First-principles data

Crystal, Space group, Case, Functional, Remark, Result
YF3(010), -, "reaction Y* + 3 F* + 2 C2H6(g) → Y vacancy + YF(C2H5)2(g) + 2 HF(g) at a top Y atom (originally bonded to 8 F), 1.66 nm² cell", RPBE//r2SCAN+rVV10, r2SCAN+rVV10 missed its lab check on which materials etch, overall reaction energy per atom removed 8.96 eV
bare TiN(100), -, "surface Ti atom (bonded to 5 N and H; 0.1 Å below the adsorbate-free surface's top heavy atom) beside intact adsorbed SiHCl3, coverage 0.86 per nm²", PBEsol ΔSCF on r2SCAN+rVV10 geometries, "its lab check passed, but had no case like this; at best metastable, as a reacted form is lower", core-level Ti 2p3/2 binding-energy shift (relative to the substrate's own line) -0.04 eV
first intermediate in the aqueous cleavage of the Ge-O bond of GeCl2(OH)-OGeH3 (a cluster model of GeO2) by water, -, "3 further explicit waters, in pure water, associative path; at this point: adduct", B3LYP-D4/C-PCM, -, Ge-O distance (bond to the leaving group) 1.778 Å
amorphous InGaZnO4 quenched at 3 K/ps, -, "Zn atom (bonded to 4 O; 3.20 Å from the defect) at an O vacancy holding one H (charge +1; as H on metal; the missing O was bonded to 2 In and 1 Ga; nearest metals Ga at 1.8 Å, In at 2.0 Å, In at 2.4 Å, Zn at 3.2 Å and Zn at 3.3 Å)", r2SCAN, "not checked against measurements; a learned potential made the glass; without the cell's charged background, about 0.2 eV higher per unit of positive charge; with the core hole its sign may differ", initial-state Zn 1s binding-energy shift (relative to its element's mean in the defect-free film) 0.07 eV; initial-state Zn 1s binding-energy shift (relative to the same atom without the defect) 0.01 eV
bare molybdenum(110), -, "reaction Ta(NtBu)(NMe2)3 → C10H26N4Ta* + H* (by C-H scission; Ta(NtBu)(NMe2)3 = (tert-butylimido)tris(dimethylamido)tantalum), 1.12 nm² cell", rev-vdW-DF2//r2SCAN+rVV10, not checked against measurements, "reaction energy (from the separated reactants to the adsorbed products, with the surface annealed) -4.32 eV"
"Sn adatom on free-standing 1L 1H-MoSe2 with a V_Mo + 3V_Se defect complex of adjacent sites, cut from the upper face", -, where it lands from above, r2SCAN+rVV10, -, Bader charge of Sn 0.51 e; Hirshfeld moment of Sn 0.19 μB; net spin moment 2 μB; shortest Sn-Mo distance 2.89 Å
unsupported 8-cation-layer (011) slab cleaved from ferroelectric o-Hf0.5Zr0.5O2 (Pca21), -, "polar axis c, Hf and Zr in alternate planes, at -1.5% biaxial strain, with 1 × (OH⁻ added on the positive face and H⁺ added on the negative face) per 36 Å² cell", one-shot HSE06 on r2SCAN+rVV10 orbitals and geometries, this method missed its lab check; sensitive to the arrangement of H; the k-mesh can miss a band edge, "ionisation energy (from the bulk band edge, polarization's positive face) 7.99 eV; ionisation energy (from the bulk band edge, polarization's negative face) 7.07 eV"
gas-phase reaction Hf(CH3O)(MeCp)2(CH3) + SiH3NHSiH3 → Hf(N(SiH3)2)(CH3O)(MeCp)(CH3) + MeCpH, -, second reactant: a molecular model of an imide bridge; surface modeled: silicon nitride; MeCpH: 1-methylcyclopentadiene, transition-state theory with Eckart tunneling on PBE0-D3(BJ)//ωB97X-D3(BJ), not checked against measurements, "log10 of the rate constant in cm³ molecule⁻¹ s⁻¹ (100 °C, high-pressure limit) -30.7; log10 of the rate constant in cm³ molecule⁻¹ s⁻¹ (200 °C, high-pressure limit) -27.8; log10 of the rate constant in cm³ molecule⁻¹ s⁻¹ (300 °C, high-pressure limit) -25.8; log10 of the rate constant in cm³ molecule⁻¹ s⁻¹ (400 °C, high-pressure limit) -24.4"
alpha-Al2O3, -, "point defect Cd_Al, charge -1", HSE06, -, distance from Cd to O (the 3 nearest O) 2.05 Å; stretching force constant between Cd and O (the 3 nearest O) 13.6 eV/Å²; distance from Cd to O (the 4th to 6th nearest O) 2.32 Å; stretching force constant between Cd and O (the 4th to 6th nearest O) 3.4 eV/Å²
the aqueous cleavage of the Si-O bond of Si(OH)2F-OSi(OH)3 (a cluster model of SiO2) by HCl, -, "3 further explicit waters, etchant at 1 mol/L, its parts already together, associative path", ωB97M-V/SMD//B3LYP-D4, "this method missed its lab check; in ωB97M-V/SMD it lies below a neighboring minimum, so is no barrier from that side", "Gibbs energy of the first transition state relative to the separated reactants (Si-Cl forms and H transfer, 25 °C) 71.6 kJ/mol"
reaction Ti(CH3)2Cp2* → Ti(CH3)2(Cp)* + (Cp)* on Si-terminated C54-TiSi2(111), -, -, rev-vdW-DF2, this method puts whole depositions too far uphill; the surface itself rearranges, reaction energy (each species adsorbed separately) -0.08 eV
CoAl, Pm-3m, "free-standing [110] NW (diameter 0.93 nm), 24 atoms per repeat, as Al12Co12, 300 K, current along the wire", PBEsol, not checked against measurements, ballistic conductance 6.18 G₀; ballistic conductance per cross-sectional area 0.708 ×10¹⁵ S/m²; ratio to the bulk's ballistic conductance per area 1.62; ratio to the bulk's conductivity (at the same constant relaxation time) 1.10; share of the ballistic conductance in the majority spin channel 47 %
gas-phase HfOI fragmenting into HfI and atomic oxygen, -, -, B2GP-PLYP-D3(BJ)//ωB97X-D3(BJ), not checked against measurements; spin-contaminated, bond dissociation energy at 0 K 7.83 eV
"Mo adatom, S side, on free-standing monolayer Janus 2H-MoSSe", -, -, HSE06, the same atoms are lower as another defect; not checked against measurements, binding energy of the free neutral atom to the sheet (positive if bound) 0.91 eV
structure consisting of two bcc W(110) leads separated by 4 monolayers of bcc Mo(110), -, "listed from the bottom up, strained by up to 0.4%, close-packed rows parallel", PBEsol, the same calculation in r2SCAN missed its lab check; an idealized interface, work of adhesion (between the Mo and the upper W) 6.71 J/m²
threefold-coordinated N with a dangling bond (bonded to two Si and one Ga) near Si3N4/Al0.25Ga0.75N interfaces on polar Al0.25Ga0.75N faces, -, "1.4 Å into the amorphous Si3N4 from interface 1, the metal face, (0001), of Al0.25Ga0.75N against Si3N4", HSE06, one site in one model; the glass itself may hold the carrier; this method missed its lab check, vertical level above valence band of Al0.25Ga0.75N (charge 0 to -1) 1.67 eV; relaxation energy after the vertical transition (charge 0 to -1) 0.90 eV; mass-weighted displacement ΔQ between the charge states (0/-1) 1.9 amu^½ Å